bcc iron; LDA; electronic density of states near the Fermi level (within about 0.2 eV): 0.981 states/eV per atom; mean carrier speed at the Fermi energy: 4.270 10⁵ m/s; spin polarisation in the vicinity of the Fermi level: 35.88 %; isotropic shear modulus μ (Hill approximation): 118.6 GPa; Hill-averaged Young's modulus: 307.3 GPa; C$_{11}$: 358.8 GPa; vs lab value: shear modulus = 83 GPa (298 K), Young's modulus = 197 GPa (298 K), C11 = 228 GPa (single crystal, 298 K, adiabatic)
TaMoS3Se (P3m1), +3% biaxial strain in the (0001) plane, other dimensions held; PBE+D3(BJ); electronic density of states near the Fermi level (within about 0.2 eV): 0.430 states/eV per atom; energy difference ΔE with respect to the unstrained lattice: 24.68 meV atom⁻¹; half-trace of the in-plane stress tensor (compression negative): 6.907 GPa
Fe4Co3Pd (P4/mmm); revPBE; electronic density of states near the Fermi level (within about 0.2 eV): 0.931 states/eV per atom; spin polarisation in the vicinity of the Fermi level: -67.87 %; largest atomic spin magnetic moment: 2.866 μB
orthorhombic CrWN$_2$ (No. 25); r²SCAN; electronic density of states near the Fermi level (within about 0.2 eV): 0.627 states/eV per atom; mean carrier speed at the Fermi energy: 3.319 10⁵ m/s
D0a MoNi$_3$; PBE; electronic density of states near the Fermi level (within about 0.2 eV): 0.786 states/eV per atom
CsCl-type YZn; PBEsol; electronic density of states near the Fermi level (within about 0.2 eV): 1.142 states/eV per atom; mean carrier speed at the Fermi energy: 2.912 10⁵ m/s; temperature of fusion (T$_{fus}$): 1297 K; vs lab value: melting point = 1378 K
orthorhombic Fe$_3$CoNi$_2$ (No. 47), at 7.5 gigapascals; r²SCAN; electronic density of states near the Fermi level (within about 0.2 eV): 0.740 states/eV per atom; spin polarisation in the vicinity of the Fermi level: -63.55 %; largest atomic spin magnetic moment: 2.899 μB
NbMoN2 (P-3m1), on the lattice of WMoN2; PBEsol; electronic density of states near the Fermi level (within about 0.2 eV): 0.391 states/eV per atom; mean carrier speed at the Fermi energy: 6.165 10⁵ m/s
full-Heusler LiIrGa$_2$; vdW-DF-C09; electronic density of states near the Fermi level (within about 0.2 eV): 0.395 states/eV per atom; mean carrier speed at the Fermi energy: 8.115 10⁵ m/s
cubic PdAu$_3$ (No. 221), constrained to the NiAu$_3$ lattice; LDA; electronic density of states near the Fermi level (within about 0.2 eV): 0.325 states/eV per atom
rhombohedral ordered PtGe$_{0.25}$Si$_{0.75}$ (No. 160); LDA; electronic density of states near the Fermi level (within about 0.2 eV): 0.236 states/eV per atom
WReS$_4$, 2D sheet; RPBE; electronic density of states near the Fermi level (within about 0.2 eV): 0.525 states/eV per atom
Nb$_2$AlC MAX phase (No. 194), at 3 gigapascals; LDA; electronic density of states near the Fermi level (within about 0.2 eV): 0.399 states/eV per atom
Pb2FeNbO6 (P4/mmm), +0.75% biaxial strain in the (100) plane; PBEsol; electronic density of states near the Fermi level (within about 0.2 eV): 0.315 states/eV per atom; spin polarisation in the vicinity of the Fermi level: -47.30 %; largest atomic spin magnetic moment: 3.069 μB; energy difference ΔE with respect to the unstrained lattice: 0.887 meV atom⁻¹; half-trace of the in-plane stress tensor (compression negative): 1.709 GPa; vs lab value: unstrained PbFe0.5Nb0.5O3 (alloy, rhombohedral perovskite, R3): ordered moment = 2.55 μB (polycrystal, for Fe, 4.2 K, neutron diffraction)
tetragonal Pd$_2$PtNi$_5$ (No. 123), constrained to the Mn$_2$PtNi$_5$ lattice; PBE; electronic density of states near the Fermi level (within about 0.2 eV): 1.491 states/eV per atom; spin polarisation in the vicinity of the Fermi level: -68.90 %; largest atomic spin magnetic moment: 0.709 μB
HgPbSTe (P3m1); PBEsol; electronic density of states near the Fermi level (within about 0.2 eV): 0.049 states/eV per atom